Task: estimate the GGA-PBEsol result for a Te substitutional on Ir in CoSb2-type IrN2 (substitution level 1/16) (remark: doubtful: the moment doesn't fit the electron count, so bands are partly filled on this k-mesh).
Answer: calculated maximum gap around the Fermi energy 0.236 eV and calculated HOMO-LUMO energy gap ΔE_HL 0.000 eV

Task: estimate the r²SCAN+D3(BJ) result for the (100) face of Au2Ag in Cmcm, no. 63 (6.1 Å thick).
Answer: electron work function 4.80 eV

Task: estimate the MS0 result for Hf6RhSn2 in P-62m, no. 189.
Answer: density of electronic states g(E) within roughly 0.4 eV on either side of the Fermi level 0.812 states/eV per atom

Q: What does r²SCAN+SOC give for the (100) surface of Mg2Rh2Si in P4/mbm (6.1 Å film) (remark: doubtful: it includes the strain energy of another functional's geometry)?
A: The E_surf is 1.91 J m-2.

Q: What does GGA-PBEsol give for a Ti substitutional on vanadium (site 1 of 2) in V5MoSi2 in P-4m2, no. 115 (substitution level 1/20)?
A: The density of electronic states g(E) within roughly 0.4 eV on either side of the Fermi level is 1.089 states/eV per atom.

Q: What does BEEF-vdW give for an Ir substitutional on Si in Ta2Si in I4/mcm, no. 140 (substitution level 1/8)?
A: The density of electronic states g(E) within roughly 0.4 eV on either side of the Fermi level is 0.604 states/eV per atom.

Task: estimate the HISS result for Ta4CoAl in P4/mcc, no. 124.
Answer: density of electronic states g(E) within roughly 0.4 eV on either side of the Fermi level 0.536 states/eV per atom

Task: estimate the GGA-PBEsol result for the (11-20) surface of FeCo3Ni2 in P3m1 (4.9 Å film).
Answer: average nearest-neighbour interatomic distance 2.360 Å, film thickness measured between the outermost atomic centers 3.754 Å and shortest interatomic contact 2.341 Å

Q: What does vdW-DF give for Ni10PbSiAs2 in I4/mmm?
A: The density of electronic states g(E) within roughly 0.4 eV on either side of the Fermi level is 0.568 states/eV per atom.

Task: estimate the GW (G0W0@HSE06) result for SrMg5Se6 in C2/m, no. 12.
Answer: calculated energy gap 3.65 eV

Q: What does SOGGA give for a neutral Co monovacancy (next to 10 Co and 2 Ti) in TiCo8 in I4/mmm, no. 139 (27-site supercell, μ_Ti at the Ti-rich limit) (remark: doubtful: it includes the strain energy of another functional's geometry)?
A: The ΔE_f is 2.15 eV.

Task: estimate the HISS result for the (110) face of TiNb2CN2 in I4/mmm, no. 139 (6.5 Å thick).
Answer: electron work function 2.84 eV

Q: What does PET-OMat-S (machine-learned potential) give for the (100) face of CaGa3Al in I4mm, no. 107 (13.0 Å thick)?
A: The E_surf is 0.60 J m-2.

Task: estimate the r²SCAN result for the (110) face of NbAu4 in I4/m, no. 87 (13.5 Å thick).
Answer: electron work function 5.12 eV

Task: estimate the HSE06 result for a 2D slab of CaBi2O4 in R-3m, no. 166 (2L).
Answer: VBM depth below vacuum 4.87 eV

Q: What does GGA-PBEsol give for ordered Y2Sn0.5Si0.5S in I-4m2, no. 119?
A: The density of electronic states g(E) within roughly 0.4 eV on either side of the Fermi level is 0.294 states/eV per atom, the Hill shear modulus is 45.78 GPa, the isotropic Young's modulus in the Voigt–Reuss–Hill (VRH) scheme is 114.6 GPa, the ω_max(Γ) of the simulation cell is 289.5 cm^-1, the mixing energy relative to Y2SiS and Y2SnS in the I41/amd structure is 18.41 meV atom⁻¹ and the Poisson's ratio (Voigt–Reuss–Hill average) is 0.252.

Q: What does r²SCAN give for CsKNa2Te2 in P-3m1?
A: The V/N is 37.7 Å^3/atom.

Q: What does GGA-PBEsol give for neutral antisite Y on the Al sublattice (site 2 of 2) in Y5ScAl4 in P4/mmm, no. 123 (40-atom simulation cell, with respect to the elemental phases)?
A: The ΔE_f is 1.33 eV.

Q: What does r²SCAN give for a neutral B-on-Rh antisite in Ti2Rh6B in Fm-3m (36-atom cell)?
A: The density of electronic states g(E) within roughly 0.4 eV on either side of the Fermi level is 0.505 states/eV per atom.

Task: estimate the LDA result for the (101) face of Ba3Mg2 in P4/mmm, no. 123 (4.2 Å thick) (remark: doubtful: it includes the strain energy of another functional's geometry).
Answer: E_surf 0.69 J m-2

Task: estimate the MACE-MPA-0 (machine-learned potential) result for MnPdS2 in R-3m.
Answer: wavenumber of the lowest-lying optical phonon at the Brillouin zone centre (negative if imaginary) 91.80 cm^-1

Q: What does TASK give for a Sr substitutional on Cd in rock-salt CdO (substitution level 1/16) (remark: doubtful: the average over energy may be far from the value at the Fermi level itself, and can even change the other way)?
A: The density of electronic states g(E) within roughly 0.4 eV on either side of the Fermi level is 0.017 states/eV per atom.

Task: estimate the SOGGA result for the (100) surface of Ta4AlSi in I422 (6.2 Å film).
Answer: density of electronic states g(E) within roughly 0.2 eV on either side of the Fermi level 1.201 states/eV per atom

Task: estimate the GGA-PBEsol result for LaCu4Si2 in P2/m, no. 10.
Answer: density of electronic states g(E) within roughly 0.4 eV on either side of the Fermi level 0.339 states/eV per atom